Simulation summary

Task: estimate the r2SCAN+rVV10 shifted to the HSE06 gap result for triclinic C4H7NO6P2S2 in P-1.
Answer: long-wavelength index of refraction 1.79, high-frequency relative permittivity 3.22, n at 589 nm 1.84, static electronic birefringence 0.279, birefringence at 589 nm 0.330 and Abbe number 25

Q: What does r2SCAN shifted to the HSE06 gap give for monoclinic K2Mo3As4O20 in C2/c?
A: The long-wavelength index of refraction is 1.84, the high-frequency relative permittivity is 3.39, the n at 589 nm is 1.88, the static electronic birefringence is 0.137, the birefringence at 589 nm is 0.149 and the Abbe number is 30.

Q: What does r2SCAN shifted to the HSE06 gap give for monoclinic K3Y2AcO6 in C2/m?
A: The long-wavelength index of refraction is 1.81, the high-frequency relative permittivity is 3.27, the n at 589 nm is 1.84, the static electronic birefringence is 0.076, the birefringence at 589 nm is 0.082 and the Abbe number is 40.

Q: What does r2SCAN+rVV10 shifted to the HSE06 gap give for monoclinic Rb2TeCl4F2 in C2/m?
A: The long-wavelength index of refraction is 1.90, the high-frequency relative permittivity is 3.59, the n at 589 nm is 1.98, the static electronic birefringence is 0.326, the birefringence at 589 nm is 0.416 and the Abbe number is 13.

Q: What does r2SCAN+rVV10 shifted to the HSE06 gap give for monoclinic Sr2HgO2At2 in C2/m?
A: The long-wavelength index of refraction is 2.19, the high-frequency relative permittivity is 4.79, the n at 589 nm is 2.28, the static electronic birefringence is 0.094, the birefringence at 589 nm is 0.110 and the Abbe number is 17.

Q: What does r2SCAN shifted to the HSE06 gap give for tetragonal Si2BAs in I-42d?
A: The long-wavelength index of refraction is 3.23, the high-frequency relative permittivity is 10.5, the n at 589 nm is 3.53, the static electronic birefringence is 0.137, the birefringence at 589 nm is 0.189 and the photon energy at which the direct absorption coefficient reaches 1 μm⁻¹ is 2.60 eV.

Task: estimate the r2SCAN+rVV10 shifted to the HSE06 gap result for trigonal Fr3Sb2Br9 in P-3m1.
Answer: long-wavelength index of refraction 2.19, high-frequency relative permittivity 4.79, n at 589 nm 2.43, static electronic birefringence 0.005, birefringence at 589 nm 0.010 and photon energy at which the direct absorption coefficient reaches 1 μm⁻¹ 2.47 eV

Q: What does r2SCAN shifted to the HSE06 gap give for triclinic KLi4NbO5 in P-1?
A: The long-wavelength index of refraction is 1.83, the high-frequency relative permittivity is 3.35, the n at 589 nm is 1.86, the static electronic birefringence is 0.043, the birefringence at 589 nm is 0.050 and the Abbe number is 37.